{"formula": "Fm-3m PbF2(111) on R-3 BaSnF6(11-20)", "xc": "r²SCAN+rVV10", "work of separation [J/m²]": 0.515, "shortest distance across [Å]": 2.53, "interface dipole [eV]": -0.396}
{"formula": "Re(0001)/Ta-terminated TaN(0001) (tungsten carbide structure) interface", "xc": "r²SCAN+rVV10", "work of separation [J/m²]": 6.16, "work of adhesion (at most twice the metal's surface energy) [J/m²]": 6.16, "contact angle [degrees]": 22.9, "spacing [Å]": 2.35}